Computed values

r²SCAN predicts that the point defect Ta_Th in ThSc₃As₄ (Pm3̄m) (site fraction 1/4) has a ΔE_sub of 1.72 eV. r²SCAN gives the point defect S_N (next to 2 Ge and 1 Si) in Ge₃Si₃N₈ (P6̄) (site fraction 1/16) a total spin moment ms of the cell of 1 μ_B and a maximum local spin moment of 0.237 μ_B.